NaFeO3 in Pm-3m by r2SCAN+U -> calculated density 4.03 g/cm³, energy above the convex hull of competing phases 204 meV atom⁻¹, density of states at the Fermi energy 0.30 per eV per atom
CsYCd2Se4 in P3m1 by r2SCAN -> calculated density 5.14 g/cm³, energy above the convex hull of competing phases 20 meV atom⁻¹, cohesive energy E_c 3.52 eV/atom
Ba2OI2 in Ibam by PBE -> calculated density 4.86 g/cm³, energy above the convex hull of competing phases -69 meV atom⁻¹, cohesive energy E_c 4.13 eV/atom
Ta2VRe in Fm-3m, no spin by r2SCAN -> calculated density 15.66 g/cm³, cohesive energy E_c 7.33 eV/atom, density of states at the Fermi energy 0.94 per eV per atom
Fe2Co3RuSi2 in P-4m2 by r2SCAN+rVV10 -> calculated density 8.13 g/cm³, energy above the convex hull of competing phases 23 meV atom⁻¹, cohesive energy E_c 5.56 eV/atom, density of states at the Fermi energy 0.20 per eV per atom
Tl2CuCoCl6 in Cmc2_1 by r2SCAN+U+rVV10 -> calculated density 5.43 g/cm³, energy above the convex hull of competing phases 24 meV atom⁻¹
YPtHg in Pnma by r2SCAN -> calculated density 12.43 g/cm³, energy above the convex hull of competing phases -39 meV atom⁻¹, cohesive energy E_c 4.36 eV/atom, density of states at the Fermi energy 0.45 per eV per atom
perovskite potassium nickel trifluoride in Pm-3m by r2SCAN+rVV10 -> calculated density 4.09 g/cm³, cohesive energy E_c 4.38 eV/atom [measured: density = 3.99 g/cm³ (perovskite)]